Simulation summary

compound	symmetry	case	functional	result
Cs4HITe	#107	(100) surface, 11.3 Å thick film	r2SCAN	calculated min. direct gap 1.906 eV
Cd6Se5Te	#157	(10-10) surface, 19.6 Å thick film	N12	calculated min. direct gap 1.023 eV
BiCaCu	#186	(10-10) surface, 4.0 Å thick film	HSE06	calculated min. direct gap 0.700 eV
AlFeRuTa	#216	-	HSE06	calculated min. direct gap 1.364 eV; hole conductivity effective mass (directional harmonic mean) 0.434 m0
Al2AsInSb2	#44	(010) surface, 6.5 Å thick film	HISS	calculated min. direct gap 1.153 eV
orthorhombic LaO3Y	#62	(001) surface, 11.7 Å thick film	r2SCAN	calculated min. direct gap 3.611 eV
InLaOSe2	#129	(100) surface, 6.1 Å thick film	HSE06	calculated min. direct gap 1.713 eV
Hg2SeTe	#31	(100) surface, 13.4 Å thick film	GW (G₀W₀@PBE)	calculated min. direct gap 0.815 eV